Computed values

amorphous InZnO_x (In/Zn = 1/2), O atom (neighbours Zn at 1.99 Å (which has 4 O), Zn at 1.99 Å (4 O), Zn at 1.99 Å (4 O), In at 2.28 Å (6 O); H at 2.17 Å; 2.17 Å from the defect) at interstitial H (charge 0; as H on metal; nearest metals Zn at 1.7 Å, In at 2.0 Å, Zn at 2.3 Å, In at 2.8 Å and In at 2.9 Å) by LAK on r2SCAN geometries (remark: a learned potential made the glass; the structure isn't a minimum in HSE06; this form is never the stable one in HSE06) -> site-projected s spin magnetisation (PAW sphere) 0.005 electrons, p component of the local spin magnetization in the PAW sphere 0.151 electrons
amorphous In-Ga-Zn oxide (In:Ga:Zn = 5:1:3), In atom (neighbours O at 2.12, 2.14, 2.19, 2.21, 2.23 and 2.24 Å; nearest metal Zn at 2.91 Å; 3.86 Å from the defect) at interstitial H (charge 0; as H on metal; nearest metals Zn at 1.7 Å, In at 2.2 Å, Zn at 2.6 Å, Ga at 3.0 Å and Ga at 3.2 Å) by r2SCAN (remark: a learned potential made the glass; the structure isn't a minimum in HSE06; this form is never the stable one in HSE06) -> site-projected s spin magnetisation (PAW sphere) -0.001 electrons, p component of the local spin magnetization in the PAW sphere -0.001 electrons, d-orbital spin population in the atom's PAW sphere 0.000 electrons
a-InGaZnO<sub>4</sub> at a low density of 4.75 g/cm³, In atom (neighbours O at 2.06, 2.09, 2.18, 2.20 and 2.23 Å; nearest metal Zn at 2.95 Å; 6.76 Å from the defect) at an O vacancy holding one H (charge 0; as H on metal; the missing O was bonded to 1 In, 1 Ga and 1 Zn; nearest metals In at 1.7 Å, Zn at 2.2 Å, Zn at 3.2 Å, In at 3.4 Å and Ga at 3.4 Å) by HSE06 on r2SCAN geometries (remark: a learned potential made the glass; this form is never the stable one in HSE06) -> site-projected s spin magnetisation (PAW sphere) 0.001 electrons, p component of the local spin magnetization in the PAW sphere 0.000 electrons, d-orbital spin population in the atom's PAW sphere 0.000 electrons
amorphous InZnO_x (In/Zn = 1/5), In atom (neighbours O at 2.10, 2.13, 2.18, 2.25 and 2.30 Å; H at 2.05 Å; nearest metal Zn at 2.72 Å; 2.05 Å from the defect) at interstitial H (charge 0; as H on metal; nearest metals Zn at 1.8 Å, In at 2.0 Å, Zn at 2.8 Å, Zn at 2.9 Å and Zn at 3.0 Å) by LAK on r2SCAN geometries (remark: a learned potential made the glass; the structure isn't a minimum in HSE06; this form is never the stable one in HSE06) -> site-projected s spin magnetisation (PAW sphere) -0.006 electrons, p component of the local spin magnetization in the PAW sphere 0.012 electrons, d-orbital spin population in the atom's PAW sphere 0.015 electrons
amorphous 1:1:4 indium-gallium-zinc oxide, O atom (neighbours Ga at 1.84 Å (which has 4 O), Zn at 1.91 Å (4 O), Zn at 1.98 Å (4 O); 2.44 Å from the defect) at interstitial H (charge 0; as H on metal; nearest metals Zn at 1.7 Å, Zn at 1.8 Å, Ga at 3.1 Å, Ga at 3.2 Å and Zn at 3.7 Å) by LAK on r2SCAN geometries (remark: a learned potential made the glass; the structure isn't a minimum in HSE06; this form is never the stable one in HSE06) -> site-projected s spin magnetisation (PAW sphere) 0.005 electrons, p component of the local spin magnetization in the PAW sphere 0.103 electrons
amorphous In-Zn oxide (In:Zn = 1:1), In atom (neighbours O at 2.01, 2.07, 2.11 and 2.14 Å; nearest metal In at 3.14 Å; 2.53 Å from the defect) at an O vacancy (charge +1; the missing O was bonded to 3 In and 1 Zn; nearest metals In at 2.1 Å, In at 2.5 Å, Zn at 2.6 Å, In at 2.9 Å and Zn at 3.4 Å) by r2SCAN (remark: a learned potential made the glass; it may ionize in a larger cell; this form is never the stable one in HSE06) -> site-projected s spin magnetisation (PAW sphere) 0.008 electrons, p component of the local spin magnetization in the PAW sphere 0.006 electrons, d-orbital spin population in the atom's PAW sphere 0.005 electrons
amorphous 2:1:2 indium-gallium-zinc oxide, O atom (neighbours In at 2.10 Å (which has 6 O), Zn at 2.17 Å (5 O), In at 2.29 Å (5 O), In at 2.35 Å (4 O); 2.88 Å from the defect) at an O vacancy (charge +1; the missing O was bonded to 2 In and 2 Zn; nearest metals In at 2.3 Å, In at 2.3 Å, Zn at 2.7 Å, Zn at 3.1 Å and In at 3.7 Å) by LAK on r2SCAN geometries (remark: a learned potential made the glass; it may ionize in a larger cell; this form is never the stable one in HSE06) -> site-projected s spin magnetisation (PAW sphere) 0.008 electrons, p component of the local spin magnetization in the PAW sphere 0.047 electrons
amorphous 1:3:6 indium-gallium-zinc oxide, O atom (neighbours Zn at 2.07 Å (which has 4 O), In at 2.10 Å (5 O), Zn at 2.11 Å (5 O), In at 2.12 Å (4 O); 2.76 Å from the defect) at an O vacancy (charge +1; the missing O was bonded to 3 In and 1 Zn; nearest metals In at 2.3 Å, Zn at 2.5 Å, In at 2.5 Å, In at 2.6 Å and In at 3.0 Å) by r2SCAN (remark: a learned potential made the glass; it may ionize in a larger cell; this form is never the stable one in HSE06) -> site-projected s spin magnetisation (PAW sphere) 0.009 electrons, p component of the local spin magnetization in the PAW sphere 0.061 electrons
amorphous 1:1:2 indium-gallium-zinc oxide, O atom (neighbours Ga at 1.85 Å (which has 3 O), Ga at 1.86 Å (4 O), Zn at 1.97 Å (4 O); 3.17 Å from the defect) at an O vacancy (charge +1; the missing O was bonded to 1 Ga and 2 Zn; nearest metals Ga at 1.9 Å, Zn at 2.1 Å, Zn at 2.5 Å, Zn at 3.2 Å and Ga at 3.3 Å) by HSE06 on r2SCAN geometries (remark: a learned potential made the glass; this form is never the stable one in HSE06) -> site-projected s spin magnetisation (PAW sphere) 0.006 electrons, p component of the local spin magnetization in the PAW sphere 0.052 electrons
amorphous In<sub>2</sub>O<sub>3</sub>, In atom (neighbours O at 2.08, 2.09, 2.12, 2.28 and 2.38 Å; nearest metal In at 3.29 Å; 4.12 Å from the defect) at an O vacancy (charge +1; the missing O was bonded to 4 In; nearest metals In at 1.9 Å, In at 2.2 Å, In at 2.3 Å, In at 2.6 Å and In at 3.6 Å) by LAK on r2SCAN geometries (remark: a learned potential made the glass; it may ionize in a larger cell; this form is never the stable one in HSE06) -> site-projected s spin magnetisation (PAW sphere) 0.006 electrons, p component of the local spin magnetization in the PAW sphere 0.000 electrons, d-orbital spin population in the atom's PAW sphere 0.001 electrons
amorphous In-Ga-Zn oxide (In:Ga:Zn = 2:1:3), Zn atom (neighbours O at 1.94, 1.99 and 2.01 Å; H at 1.70 Å; nearest metal Zn at 2.90 Å; 1.7 Å from the defect) at interstitial H (charge 0; as H on metal; nearest metals Zn at 1.7 Å, Zn at 1.7 Å, Zn at 2.6 Å, Zn at 2.8 Å and Zn at 3.1 Å) by HSE06 on r2SCAN geometries (remark: a learned potential made the glass; this form is never the stable one in HSE06) -> site-projected s spin magnetisation (PAW sphere) -0.010 electrons, p component of the local spin magnetization in the PAW sphere 0.017 electrons, d-orbital spin population in the atom's PAW sphere 0.043 electrons
amorphous InGaO_x (In/Ga = 2/1), In atom (neighbours O at 2.04, 2.07, 2.16, 2.19 and 2.28 Å; nearest metal In at 3.07 Å; 2.52 Å from the defect) at an O vacancy (charge +1; the missing O was bonded to 2 In and 2 Ga; nearest metals Ga at 1.8 Å, In at 2.5 Å, Ga at 2.6 Å, In at 2.8 Å and Ga at 3.4 Å) by HSE06 on r2SCAN geometries (remark: a learned potential made the glass; it may ionize in a larger cell; this form is never the stable one in HSE06) -> site-projected s spin magnetisation (PAW sphere) 0.009 electrons, p component of the local spin magnetization in the PAW sphere 0.008 electrons, d-orbital spin population in the atom's PAW sphere 0.006 electrons
amorphous InGaO_x (In/Ga = 1/2), In atom (neighbours O at 2.12, 2.14, 2.15 and 2.31 Å; nearest metal Ga at 3.00 Å; 2.0 Å from the defect) with the most spin in its sphere at an O vacancy (charge +1; the missing O was bonded to 1 In and 3 Ga; nearest metals In at 2.0 Å, Ga at 2.1 Å, Ga at 2.2 Å, Ga at 2.4 Å and Ga at 3.1 Å) by HSE06 on r2SCAN geometries (remark: a learned potential made the glass; this form is never the stable one in HSE06) -> site-projected s spin magnetisation (PAW sphere) 0.176 electrons, p component of the local spin magnetization in the PAW sphere 0.061 electrons, d-orbital spin population in the atom's PAW sphere 0.008 electrons
amorphous InZnO_x (In/Zn = 5/1), O atom (neighbours In at 2.16 Å (which has 6 O), In at 2.17 Å (5 O), In at 2.30 Å (5 O), In at 2.34 Å (6 O); 3.08 Å from the defect) at an O vacancy (charge +1; the missing O was bonded to 1 In and 2 Zn; nearest metals Zn at 1.8 Å, In at 2.0 Å, Zn at 2.3 Å, In at 3.1 Å and In at 3.6 Å) by r2SCAN (remark: a learned potential made the glass; it may ionize in a larger cell; this form is never the stable one in HSE06) -> site-projected s spin magnetisation (PAW sphere) 0.006 electrons, p component of the local spin magnetization in the PAW sphere 0.039 electrons
amorphous 1:2:1 indium-gallium-zinc oxide, Zn atom (neighbours O at 1.91, 1.91 and 1.92 Å; nearest metal Zn at 3.08 Å; 2.05 Å from the defect) at an O vacancy (charge +1; the missing O was bonded to 2 In, 1 Ga and 1 Zn; nearest metals Zn at 2.1 Å, In at 2.2 Å, In at 2.3 Å, Ga at 2.5 Å and In at 3.3 Å) by HSE06 on r2SCAN geometries (remark: a learned potential made the glass; this form is never the stable one in HSE06) -> site-projected s spin magnetisation (PAW sphere) 0.030 electrons, p component of the local spin magnetization in the PAW sphere 0.035 electrons, d-orbital spin population in the atom's PAW sphere 0.009 electrons
amorphous GaZnO_x (Ga/Zn = 1/5), O atom (neighbours Zn at 1.96 Å (which has 4 O), Zn at 1.98 Å (4 O), Zn at 1.98 Å (4 O), Zn at 2.07 Å (4 O); 2.46 Å from the defect) with the most spin in its sphere at interstitial H (charge 0; as H on metal; nearest metals Zn at 1.7 Å, Zn at 1.8 Å, Zn at 3.1 Å, Zn at 3.3 Å and Ga at 3.3 Å) by LAK on r2SCAN geometries (remark: a learned potential made the glass; the structure isn't a minimum in HSE06; this form is never the stable one in HSE06) -> site-projected s spin magnetisation (PAW sphere) 0.004 electrons, p component of the local spin magnetization in the PAW sphere 0.153 electrons